Relaxed structures from a DFT study of interstitial Cu at the Ga core of the perfect 60° dislocation in GaAs (F-43m)

They can include metastable forms and reference structures, such as a clean host or a free molecule. Learned potentials proposed many of the starting structures, and made any amorphous part.

The defect in the dipole's cell (As288CuGa288, charge -2, net moment 1 μB), relaxed in r2SCAN:
577
Lattice="18.9511 -19.7375 -0.8986 22.6495 19.7375 0.508 0 0 16.0337" pbc="T T T"
As 24.812 -0.419 -0.198
As 23.018 -3.704 0.02
Ga 18.332 -2.883 0.002
Ga 25.328 -2.856 0.033
Ga 23.178 -6.167 0.145
As 16.097 -3.76 0.087
As 20.651 -16.858 0.203
Ga 23.027 -16.024 0.203
As 23.189 -13.557 0.234
As 25.606 -10.27 0.232
Ga 20.92 -9.454 0.223
As 20.87 -6.993 0.165
As 27.958 -6.909 0.214
Ga 16.262 -6.201 0.224
As 30.345 -3.406 0.185
Ga 16.107 -16.048 0.262
As 16.267 -13.592 0.323
Ga 25.552 -12.76 0.252
Ga 18.568 -12.747 0.263
As 18.617 -10.291 0.266
Ga 27.953 -9.424 0.273
Ga 30.301 -5.956 0.276
Ga 14.06 -9.493 0.385
As 14.008 -7.068 0.389
Ga 11.646 -3.024 0.415
As 11.14 -0.649 0.387
As 11.779 -10.302 0.511
Ga 32.908 -2.698 0.465
Ga 9.473 -6.375 0.62
As 40.471 -0.442 0.637
As 7.16 -7.051 0.726
As 9.472 -3.991 0.743
As 33.529 -0.291 0.655
Ga 35.927 0.42 0.653
Ga 30.198 0.883 0.796
As 36.452 2.851 0.83
Ga 5.175 -2.856 0.873
Ga 1.225 0.441 1.033
Ga 32.101 3.938 1.003
Ga 34.429 7.024 0.959
As 5.718 -0.439 1.069
Ga 8.141 0.33 1.066
As 8.824 2.745 1.138
As 32.12 6.339 1.059
As 29.823 3.24 1.248
Ga 29.809 10.277 1.168
Ga 11.357 3.455 1.268
As 11.313 6.007 1.253
Ga 13.65 6.931 1.331
Ga 27.541 7.103 1.275
As 13.655 9.452 1.278
As 27.508 9.519 1.276
Ga 16.004 10.272 1.347
As 16.069 12.756 1.344
Ga 25.331 13.593 1.342
Ga 25.452 3.728 1.438
As 18.403 6.15 1.415
As 25.304 6.182 1.369
Ga 20.711 6.978 1.414
As 20.669 9.44 1.379
Ga 22.974 10.278 1.356
As 23.029 12.737 1.378
Ga 18.429 13.554 1.387
As 18.639 16.014 1.437
As 25.508 16.044 1.415
As 14.443 -0.547 1.548
As 16.249 2.834 1.47
As 23.204 2.862 1.528
Ga 18.554 3.683 1.504
Ga 21.011 16.861 1.452
Ga 16.672 0.384 1.676
As 21.346 -0.443 1.762
As 28.168 -0.358 1.841
Ga 23.602 0.419 1.759
As 19.514 -3.722 2.029
Ga 21.79 -2.884 1.993
As 26.607 -3.652 2.079
Ga 14.93 -2.934 2.074
Ga 28.953 -2.724 2.121
As 17.204 -16.886 2.248
Ga 19.533 -16.025 2.215
Ga 22.034 -12.735 2.239
As 22.088 -10.27 2.229
Ga 24.418 -9.45 2.226
As 17.413 -7.024 2.228
As 24.384 -6.978 2.165
Ga 19.69 -6.177 2.161
Ga 26.71 -6.125 2.195
As 19.706 -13.567 2.258
Ga 15.155 -12.755 2.341
As 29.118 -10.309 2.296
Ga 17.47 -9.472 2.275
As 31.475 -6.869 2.309
As 15.187 -10.315 2.373
Ga 12.866 -6.275 2.411
Ga 33.859 -6.112 2.439
As 12.749 -3.861 2.398
Ga 10.631 -9.534 2.538
As 34.036 -3.637 2.471
Ga 36.471 -2.862 2.544
As 10.61 -7.132 2.597
As 37.042 -0.442 2.627
Ga 39.394 0.412 2.643
Ga 32.448 0.661 2.723
Ga 6.074 -6.21 2.755
Ga 8.464 -3.097 2.79
As 6.162 -3.777 2.852
Ga 35.4 3.734 2.854
As 35.516 6.171 2.939
As 2.289 -0.413 3.037
As 33.104 3.027 2.978
As 9.055 -0.73 3.092
Cu 30.178 0.159 3.053
Ga 4.661 0.437 3.072
As 5.208 2.867 3.104
Ga 7.654 3.624 3.137
Ga 30.975 7.098 3.091
As 30.958 9.506 3.147
As 7.76 6.116 3.162
Ga 10.138 6.9 3.236
As 12.666 2.706 3.311
Ga 28.746 3.934 3.291
As 28.683 6.341 3.264
Ga 12.486 10.339 3.26
Ga 26.387 10.316 3.298
As 26.422 12.751 3.333
Ga 13.146 0.234 3.43
Ga 14.987 3.637 3.431
As 14.876 6.124 3.36
As 21.878 6.157 3.426
Ga 17.206 6.965 3.404
Ga 24.16 7.001 3.376
As 17.18 9.442 3.362
As 24.109 9.454 3.355
Ga 19.51 10.261 3.382
As 19.575 12.726 3.392
Ga 21.903 13.563 3.391
Ga 24.439 16.892 3.435
As 19.76 2.855 3.535
As 26.583 2.911 3.46
Ga 22.038 3.699 3.516
As 22.107 16.021 3.45
As 17.89 -0.449 3.729
Ga 20.151 0.407 3.728
As 24.764 -0.431 3.815
Ga 26.99 0.481 3.797
As 23.007 -3.712 4.027
Ga 18.332 -2.885 4.011
Ga 25.313 -2.86 4.033
As 16.096 -3.761 4.096
As 20.647 -16.857 4.211
Ga 23.025 -16.024 4.211
As 23.188 -13.556 4.242
As 25.606 -10.269 4.24
Ga 20.919 -9.456 4.231
As 20.866 -6.997 4.174
As 27.962 -6.908 4.219
Ga 16.261 -6.203 4.232
Ga 23.173 -6.172 4.153
As 30.362 -3.391 4.192
Ga 16.107 -16.045 4.263
As 16.268 -13.591 4.329
Ga 25.552 -12.759 4.26
Ga 18.568 -12.747 4.27
As 18.616 -10.292 4.274
Ga 27.954 -9.423 4.281
Ga 30.306 -5.946 4.284
Ga 14.058 -9.495 4.392
As 14.007 -7.071 4.397
Ga 11.646 -3.026 4.423
As 11.142 -0.651 4.394
As 11.776 -10.306 4.517
Ga 32.946 -2.689 4.47
Ga 9.472 -6.377 4.629
As 33.652 -0.306 4.632
Ga 36.001 0.415 4.648
As 7.16 -7.056 4.734
As 40.452 -0.437 4.653
As 9.472 -3.993 4.751
As 36.457 2.854 4.831
Ga 5.176 -2.856 4.882
Ga 1.213 0.442 5.046
Ga 32.094 3.949 5.016
Ga 34.425 7.02 4.963
As 5.723 -0.44 5.077
Ga 8.144 0.33 5.074
As 8.825 2.745 5.146
As 32.113 6.343 5.071
As 29.867 3.1 5.232
Ga 29.81 10.271 5.177
Ga 11.357 3.455 5.276
As 11.314 6.007 5.261
Ga 13.65 6.931 5.338
Ga 27.551 7.089 5.288
As 13.655 9.452 5.284
As 27.511 9.508 5.289
Ga 30.396 0.714 5.41
Ga 25.439 3.736 5.448
As 18.402 6.148 5.424
As 25.304 6.187 5.382
Ga 20.71 6.977 5.424
As 20.669 9.439 5.388
Ga 16.003 10.276 5.355
Ga 22.974 10.277 5.366
As 23.03 12.735 5.387
As 16.066 12.761 5.351
Ga 18.427 13.557 5.397
Ga 25.331 13.592 5.354
As 18.633 16.019 5.449
As 25.51 16.044 5.425
As 16.248 2.833 5.48
As 23.198 2.859 5.542
Ga 18.553 3.682 5.514
Ga 21.005 16.865 5.462
As 14.442 -0.548 5.558
Ga 16.669 0.383 5.686
As 21.338 -0.445 5.782
As 28.255 -0.325 5.82
Ga 23.592 0.416 5.78
As 19.513 -3.722 6.038
Ga 21.789 -2.884 6.002
As 26.599 -3.652 6.077
Ga 14.93 -2.936 6.082
Ga 28.934 -2.717 6.104
Ga 19.53 -16.026 6.223
Ga 22.033 -12.735 6.247
As 22.088 -10.27 6.237
Ga 24.418 -9.45 6.234
As 17.413 -7.023 6.237
As 24.384 -6.977 6.172
Ga 19.69 -6.177 6.17
Ga 26.711 -6.125 6.196
As 17.197 -16.885 6.256
As 19.704 -13.567 6.267
Ga 15.161 -12.749 6.348
As 29.118 -10.31 6.303
Ga 17.471 -9.47 6.283
As 31.479 -6.876 6.313
As 15.189 -10.31 6.381
Ga 12.865 -6.277 6.42
As 12.749 -3.863 6.407
Ga 10.631 -9.538 6.546
Ga 33.86 -6.114 6.45
As 34.033 -3.636 6.491
As 10.61 -7.136 6.605
Ga 36.467 -2.862 6.56
Ga 32.505 0.659 6.617
As 37.022 -0.44 6.667
Ga 39.383 0.413 6.673
Ga 6.074 -6.212 6.763
Ga 8.464 -3.099 6.798
As 6.162 -3.779 6.861
Ga 35.419 3.753 6.854
As 35.523 6.184 6.944
As 2.295 -0.412 7.04
As 33.138 3.026 6.969
As 9.054 -0.731 7.101
Ga 4.665 0.439 7.077
As 5.21 2.868 7.111
Ga 7.655 3.624 7.144
Ga 30.98 7.094 7.105
Ga 28.766 3.874 7.246
As 7.76 6.116 7.17
Ga 10.138 6.899 7.244
As 30.957 9.502 7.159
As 12.665 2.705 7.32
As 28.702 6.295 7.266
Ga 12.488 10.334 7.267
Ga 26.39 10.308 7.308
As 26.423 12.745 7.343
Ga 13.144 0.233 7.439
Ga 14.985 3.637 7.439
As 14.875 6.123 7.368
As 21.877 6.157 7.437
Ga 17.205 6.963 7.411
Ga 24.159 7.001 7.388
As 17.179 9.439 7.367
As 24.109 9.454 7.366
Ga 19.509 10.26 7.389
As 19.575 12.724 7.397
Ga 21.903 13.562 7.398
Ga 24.441 16.895 7.441
As 19.759 2.855 7.547
As 26.584 2.915 7.466
Ga 22.037 3.699 7.528
As 22.109 16.02 7.454
As 17.886 -0.45 7.741
Ga 20.145 0.406 7.744
As 24.814 -0.426 7.82
Ga 27.047 0.499 7.759
As 23.013 -3.708 8.036
Ga 18.331 -2.885 8.021
Ga 25.321 -2.861 8.039
As 16.095 -3.761 8.105
As 20.651 -16.856 8.218
Ga 23.027 -16.023 8.219
As 25.606 -10.27 8.248
Ga 20.92 -9.455 8.239
As 20.869 -6.995 8.182
As 27.959 -6.911 8.224
Ga 16.26 -6.203 8.241
Ga 23.177 -6.17 8.16
As 30.338 -3.421 8.186
Ga 16.105 -16.048 8.273
As 16.265 -13.591 8.338
As 23.189 -13.556 8.25
Ga 25.552 -12.76 8.268
Ga 18.568 -12.748 8.278
As 18.616 -10.291 8.282
Ga 27.953 -9.427 8.288
Ga 30.303 -5.967 8.284
Ga 14.058 -9.496 8.401
As 14.006 -7.071 8.406
Ga 11.646 -3.028 8.432
As 11.14 -0.652 8.404
As 11.777 -10.307 8.527
Ga 32.89 -2.72 8.479
Ga 9.472 -6.38 8.637
As 33.492 -0.298 8.634
As 7.16 -7.058 8.743
As 40.479 -0.444 8.654
Ga 35.91 0.429 8.656
As 9.472 -3.995 8.76
As 36.445 2.858 8.841
Ga 5.176 -2.855 8.889
Ga 32.131 3.928 9.017
Ga 34.429 7.02 8.972
As 5.72 -0.438 9.086
Ga 8.142 0.33 9.082
Ga 1.23 0.443 9.051
As 32.121 6.328 9.079
As 8.824 2.745 9.155
As 29.887 3.114 9.25
Ga 29.809 10.268 9.186
Ga 11.356 3.454 9.285
As 11.313 6.006 9.269
Ga 13.649 6.929 9.348
Ga 27.564 7.058 9.289
As 13.656 9.448 9.293
As 27.518 9.485 9.292
As 18.4 6.149 9.432
As 25.308 6.183 9.39
Ga 20.708 6.979 9.432
As 20.666 9.441 9.396
Ga 16.004 10.268 9.362
Ga 22.97 10.28 9.373
As 23.028 12.738 9.394
As 16.071 12.75 9.355
Ga 18.43 13.551 9.404
Ga 25.328 13.598 9.357
As 25.508 16.049 9.431
As 16.247 2.834 9.489
As 23.209 2.858 9.549
Ga 18.551 3.683 9.523
Ga 25.452 3.734 9.466
As 18.642 16.011 9.453
Ga 21.013 16.86 9.469
As 14.44 -0.548 9.567
Ga 16.666 0.383 9.696
As 21.354 -0.442 9.786
As 28.282 -0.359 9.809
Ga 23.615 0.415 9.779
As 19.515 -3.72 10.046
Ga 21.792 -2.883 10.011
As 26.608 -3.65 10.087
Ga 14.929 -2.935 10.091
Ga 28.964 -2.761 10.134
Ga 30.292 0.88 10.079
Ga 19.534 -16.024 10.23
As 22.09 -10.268 10.245
Ga 24.42 -9.448 10.242
As 17.415 -7.02 10.245
As 24.388 -6.974 10.181
Ga 19.692 -6.175 10.178
Ga 26.717 -6.126 10.206
As 17.203 -16.884 10.261
As 19.706 -13.565 10.274
Ga 22.035 -12.733 10.255
As 29.117 -10.311 10.312
Ga 17.474 -9.468 10.292
As 31.476 -6.88 10.32
Ga 15.166 -12.744 10.359
As 15.191 -10.307 10.39
Ga 12.865 -6.277 10.428
Ga 33.861 -6.128 10.449
As 12.749 -3.862 10.416
As 34.038 -3.654 10.475
Ga 10.631 -9.538 10.555
As 10.61 -7.136 10.614
Ga 36.472 -2.868 10.559
As 37.034 -0.444 10.625
Ga 39.395 0.415 10.652
Ga 32.608 0.692 10.731
Ga 6.074 -6.209 10.77
Ga 8.465 -3.098 10.806
As 6.163 -3.777 10.868
Ga 35.441 3.766 10.874
As 33.154 3.063 11.007
As 35.528 6.194 10.958
As 9.055 -0.73 11.109
As 2.292 -0.412 11.054
Ga 4.663 0.438 11.089
As 5.208 2.868 11.12
Ga 30.987 7.09 11.113
Ga 7.654 3.624 11.153
As 7.759 6.116 11.179
As 30.959 9.498 11.165
As 12.665 2.706 11.329
Ga 28.793 3.868 11.312
As 28.709 6.289 11.283
Ga 10.138 6.898 11.252
Ga 12.487 10.331 11.275
Ga 26.386 10.318 11.297
As 26.422 12.752 11.342
Ga 13.143 0.234 11.448
Ga 14.984 3.638 11.448
As 14.874 6.124 11.377
As 21.877 6.157 11.441
Ga 17.204 6.965 11.422
Ga 24.157 7.004 11.392
As 17.178 9.441 11.378
As 24.108 9.456 11.37
Ga 19.509 10.26 11.4
As 19.575 12.724 11.409
Ga 21.903 13.563 11.408
As 26.603 2.903 11.474
Ga 22.04 3.698 11.534
As 22.109 16.021 11.467
Ga 24.44 16.895 11.451
As 19.762 2.856 11.553
As 17.891 -0.448 11.747
Ga 20.152 0.407 11.746
As 24.828 -0.429 11.821
Ga 27.067 0.48 11.774
As 23.015 -3.707 12.044
Ga 18.333 -2.883 12.029
As 16.097 -3.76 12.113
Ga 25.326 -2.865 12.052
As 20.647 -16.857 12.228
Ga 23.024 -16.023 12.228
Ga 20.922 -9.454 12.248
As 20.87 -6.993 12.19
As 27.96 -6.911 12.236
Ga 16.261 -6.202 12.249
Ga 23.178 -6.169 12.169
As 30.354 -3.425 12.211
Ga 16.117 -16.045 12.283
As 16.272 -13.589 12.347
As 23.188 -13.556 12.259
Ga 25.552 -12.76 12.277
Ga 18.572 -12.746 12.287
As 18.618 -10.289 12.291
As 25.606 -10.27 12.257
Ga 27.953 -9.427 12.298
Ga 30.307 -5.972 12.296
Ga 14.058 -9.495 12.41
As 14.007 -7.07 12.415
Ga 11.646 -3.026 12.44
As 11.14 -0.651 12.413
As 11.776 -10.307 12.536
Ga 32.925 -2.762 12.478
Ga 9.473 -6.376 12.645
As 33.663 -0.38 12.611
Ga 36.018 0.418 12.65
As 7.16 -7.053 12.749
As 40.451 -0.436 12.663
As 9.472 -3.992 12.768
Ga 5.177 -2.856 12.898
As 36.465 2.858 12.853
Ga 34.424 7.018 12.987
As 5.723 -0.439 13.094
Ga 8.144 0.33 13.091
Ga 1.213 0.443 13.06
Ga 32.093 3.927 13.056
As 32.114 6.328 13.095
As 8.824 2.745 13.163
Ga 29.811 10.274 13.19
As 29.875 3.06 13.327
Ga 11.356 3.455 13.293
As 11.313 6.007 13.278
Ga 27.544 7.103 13.273
As 13.655 9.451 13.303
As 27.509 9.519 13.285
As 18.402 6.149 13.44
As 25.307 6.185 13.389
Ga 13.649 6.931 13.357
Ga 20.71 6.978 13.44
As 20.668 9.439 13.404
Ga 16.003 10.273 13.372
Ga 22.973 10.278 13.381
As 23.03 12.736 13.403
As 16.066 12.758 13.368
Ga 18.427 13.555 13.413
Ga 25.331 13.593 13.365
As 25.51 16.044 13.439
As 16.248 2.834 13.496
Ga 18.552 3.683 13.53
Ga 25.457 3.733 13.471
As 18.634 16.017 13.463
Ga 21.006 16.865 13.478
As 14.442 -0.546 13.574
As 23.212 2.86 13.553
Ga 16.669 0.385 13.702
As 21.36 -0.44 13.788
As 28.289 -0.365 13.814
Ga 23.621 0.418 13.784
Ga 21.796 -2.881 14.019
As 19.518 -3.718 14.054
As 26.602 -3.657 14.1
Ga 14.931 -2.933 14.099
Ga 28.949 -2.755 14.141
Ga 19.532 -16.026 14.242
As 24.384 -6.977 14.19
Ga 19.694 -6.173 14.186
Ga 26.712 -6.13 14.218
As 17.2 -16.885 14.277
As 19.705 -13.567 14.285
Ga 22.034 -12.735 14.265
As 22.088 -10.27 14.254
As 29.117 -10.31 14.322
Ga 17.475 -9.467 14.3
Ga 24.418 -9.45 14.252
As 17.416 -7.019 14.253
As 31.475 -6.875 14.336
Ga 30.321 0.81 14.286
Ga 15.169 -12.744 14.367
As 15.193 -10.306 14.399
Ga 12.868 -6.272 14.437
As 12.75 -3.859 14.424
Ga 33.859 -6.12 14.469
As 34.032 -3.644 14.511
Ga 10.636 -9.528 14.564
As 10.613 -7.128 14.622
Ga 36.468 -2.864 14.573
Ga 32.683 0.639 14.596
As 37.019 -0.441 14.678
Ga 39.383 0.413 14.682
Ga 6.074 -6.21 14.778
Ga 8.464 -3.097 14.815
As 6.162 -3.777 14.877
Ga 35.438 3.765 14.883
As 33.163 3.032 15.001
As 35.532 6.193 14.966
As 9.054 -0.729 15.119
As 2.292 -0.413 15.056
Ga 4.663 0.438 15.094
As 5.208 2.867 15.128
Ga 30.982 7.113 15.12
Ga 7.654 3.624 15.161
As 7.759 6.116 15.187
As 30.963 9.518 15.174
As 12.666 2.706 15.337
Ga 28.767 4.004 15.273
As 28.68 6.392 15.273
Ga 10.138 6.899 15.261
Ga 12.487 10.334 15.286
Ga 26.387 10.314 15.313
As 14.875 6.125 15.385
As 21.879 6.156 15.449
Ga 17.206 6.965 15.429
Ga 24.162 7 15.399
As 17.179 9.441 15.386
As 24.109 9.453 15.379
Ga 19.51 10.26 15.407
As 19.575 12.725 15.415
As 26.422 12.749 15.354
Ga 21.904 13.563 15.415
Ga 13.145 0.234 15.456
As 26.616 2.932 15.475
Ga 14.986 3.638 15.456
Ga 22.04 3.698 15.539
As 22.108 16.021 15.471
Ga 24.441 16.892 15.458
As 19.762 2.856 15.559
Ga 20.152 0.407 15.75
Ga 27.046 0.497 15.738
As 17.892 -0.448 15.752
